Computed values

1. O₄Rb₂Ru (Pnma, orthorhombic), (101) surface, top layer half a plane of O, then half a plane of O and RuO₂: r2SCAN outward shift δz of outer O atoms with respect to mid-slab -0.26 Å
2. Zr3TiN (C2/m), (11-1) surface, ending in Zr over Zr2Ti: r2SCAN outward shift δz of outer Zr atoms with respect to mid-slab -0.02 Å
3. Ag₂BeSiTe₄ (I4̄, tetragonal), (110) surface, top layer half a plane of AgBe, then Te: r²SCAN+rVV10 outward shift δz of outer Ag atoms with respect to mid-slab -0.75 Å, outward shift δz of outer Be atoms with respect to mid-slab -2.31 Å
4. La₆P₃S₂Se (C2/m, monoclinic), (100) surface, top layer La₂PS, then La₂PSe: r²SCAN+rVV10 outward shift δz of outer La atoms with respect to mid-slab -0.12 Å, outward shift δz of outer P atoms with respect to mid-slab 0.04 Å, outward shift δz of outer S atoms with respect to mid-slab 0.03 Å
5. LuCu2 (Imma), (001) surface, ending in Lu over 2 Cu: r2SCAN outward shift δz of outer Lu atoms with respect to mid-slab -0.22 Å
6. orthorhombic RuTe₂, (101) surface, top layer Te, then Ru: r2SCAN outward shift δz of outer Te atoms with respect to mid-slab -0.09 Å
7. Ag₃BiS₃ (R3c, rhombohedral), (112̄0) surface, top layer Ag, then AgS₂: r2SCAN outward shift δz of outer Ag atoms with respect to mid-slab -0.75 Å
8. Mg₂O₇V₂ (P1̄, triclinic), (011̄) surface, top layer O, then O: r2SCAN outward shift δz of outer O atoms with respect to mid-slab 0.41 Å